1. amorphous In-Ga-Zn-O (In:Ga:Zn = 4:1:1), O atom (bonded to 3 In and 1 Zn; 3.44 Å from the defect) at interstitial H (charge -1; as a hydroxyl; nearest metals In at 2.6 Å, In at 2.7 Å, In at 2.7 Å, In at 3.0 Å and In at 3.1 Å): DFT (r2SCAN) (remark: not checked against measurements; a learned potential made the glass; it may ionize in a larger cell; metals trap two of the electrons, and in HSE06 such forms are almost never as stable as charge +1; without the cell's charged background, about 0.2 eV higher per unit of positive charge; with the core hole its sign may differ) O 1s binding energy shift without final-state effects, relative to the O average in the defect-free film -0.13 eV, initial-state chemical shift of the O 1s XPS binding energy from the same atom's defect-free value -0.05 eV
2. HI adsorbed on Al-terminated Ni2Al3(10-11): RPBE//rev-vdW-DF2 (remark: the same calculation in rev-vdW-DF2 missed its lab check; some starts fell apart, so it may be short-lived) energy of adsorption (negative = exothermic) -0.06 eV